DFT results

SrYPuO6 (P-31c)
functional: r2SCAN
effective mass of holes in the a–b plane: 9.3 m₀
mh* (∥ c): 2.6 m₀

MnRh3In2 (P-3m1)
functional: r2SCAN
formation energy from the elements: -0.5 eV per atom

Tl2TeI2Cl4 (I4/m)
functional: r2SCAN+rVV10
effective mass of holes in the a–b plane: 1.3 m₀
mh* (∥ c): 1.3 m₀

AgCuAs2Se4 (Fmm2)
functional: r2SCAN+rVV10
number of 4p electrons per arsenic atom in filled states: 2.9
number of 4p electrons per selenium atom in filled states: 4.4
Se 4p-band center vs. EF (occupied states): -3.66 eV

HfRhGe (Pnma)
functional: r2SCAN
B0: 188 GPa

C18H12N2O2 (P-1)
functional: r2SCAN+rVV10
hole mass mh at 6 degrees from [1−10]: 1.8 m₀
hole mass 22° off the a-axis: 3.4 m₀

MgV4O8 (Cm)
functional: r2SCAN+U
elastic stiffness C44: 74.8 GPa
elastic stiffness C55: 52.1 GPa
elastic stiffness C66: 64.5 GPa
elastic stiffness C15: -1.7 GPa
elastic stiffness C25: 20.7 GPa
elastic stiffness C35: -4.6 GPa

hexagonal zirconium ruthenium phosphide
functional: r2SCAN
plasma frequency: 2.91 eV
rms Fermi velocity ⟨v_F²⟩^(1/2): 2.42 ×10⁵ m/s
bulk resistivity × electron mean free path: 15.7 ×10⁻¹⁶ Ω m²
minimum unscreened plasma frequency: 1.95 eV
maximum plasma energy ħω_p: 4.22 eV
resistivity × MFP along the best axis: 7.65 ×10⁻¹⁶ Ω m²